Computed values

monoclinic Cs$_4$AuIBrCl [P2/m] was studied in DFT (LDA) (remark: doubtful: it includes the strain energy of another functional's geometry), where its ΔH$_{mix}$ relative to Cs$_4$AuBr$_2$Cl (P2/m) and Cs$_4$AuI$_2$Cl (P2/m) equals 1.195 meV/atom.